{"compound": "CoCu2Sc3", "space_group": "Cmmm", "method": "r2SCAN", "electric field gradient Vzz at Co [×10²¹ V/m²]": 1.55, "EFG asymmetry parameter η at the Co site": 0.55, "Co NQCC (absolute value) [MHz]": 15.7, "highest nuclear quadrupole resonance frequency of cobalt [MHz]": 3.26, "electric field gradient Vzz at Cu [×10²¹ V/m²]": 0.62, "EFG asymmetry parameter η at the Cu site": 0.59}
{"compound": "ErHoO2Se", "space_group": "P21/m", "method": "r2SCAN", "CBM effective mass [m0]": 0.77}
{"compound": "CRh6Sc2", "space_group": "Fm-3m", "method": "r2SCAN", "interband contribution to ε2 at 0.5 eV": 54, "interband contribution to ε2 at 0.75 eV": 51, "interband contribution to ε2 at 1 eV": 37, "interband contribution to ε2 at 1.25 eV": 19, "interband contribution to ε2 at 1.5 eV": 20, "interband contribution to ε2 at 2 eV": 21}
{"compound": "Rb2PuF7", "space_group": "C2/c", "method": "r2SCAN", "CBM effective mass [m0]": 31.00}
{"compound": "BaPt9Y2", "space_group": "R-3m", "method": "r2SCAN", "electric field gradient Vzz at Ba [×10²¹ V/m²]": 14.1, "EFG asymmetry parameter η at the Ba site": 0.00, "Ba NQCC (absolute value) [MHz]": 80.6, "highest nuclear quadrupole resonance frequency of barium [MHz]": 40.3, "electric field gradient Vzz at Y [×10²¹ V/m²]": 1.83, "EFG asymmetry parameter η at the Y site": 0.00}
{"compound": "Mg6Pd2Zn", "space_group": "P-3m1", "method": "r2SCAN", "Zn NQCC (absolute value) [MHz]": 2.46, "highest nuclear quadrupole resonance frequency of zinc [MHz]": 0.737}
{"compound": "Mn4NbRh", "space_group": "F-43m", "method": "r2SCAN", "mean combined spin moment of each Mn atom and the polarization it induces [μB]": 3.01}
{"compound": "Rb2MgHg3F12", "space_group": "R-3m", "method": "r2SCAN", "mean atomic volume [Å³/atom]": 18.9}
{"compound": "Cs3Sb2Y", "space_group": "Ibam", "method": "r2SCAN+rVV10 shifted to the HSE06 gap", "calculated E_onset − Eg [eV]": 0.36, "photon energy hν at the 10 per micron onset of direct absorption [eV]": 2.24, "α_direct at λ = 589 nm [per μm]": 4.7, "photovoltaic efficiency limit of a 0.5 μm film from direct optical transitions [%]": 20.5}
{"compound": "Al3GaZn2", "space_group": "C2/m", "method": "r2SCAN", "remark": "metallic, and in good metals electrons carry most of the heat", "bulk modulus divided by modulus of rigidity": 3.83, "vl [km s⁻¹]": 4.79, "transverse wave speed cT [km s⁻¹]": 2.11, "Debye velocity [km s⁻¹]": 2.38, "Debye temperature [K]": 283, "minimal lattice thermal conductivity (k_min) [W/(m·K)]": 0.80}
{"compound": "Ga10O19Si2", "space_group": "Cmc21", "method": "r2SCAN", "r²SCAN energy gap without spin-orbit interaction [eV]": 2.94}
{"compound": "AlZn", "space_group": "R-3m", "method": "r2SCAN", "mean atomic volume [Å³/atom]": 15.2}